DFT results

MgBe2B2 [P-3m1] was studied in DFT-r2SCAN, where its net magnetization equals 0.00 Bohr magnetons per atom.
Within PBE0, wurtzite lithium fluoride [P63mc, no. 186] is found to have a net magnetization of 0.00 Bohr magnetons per atom.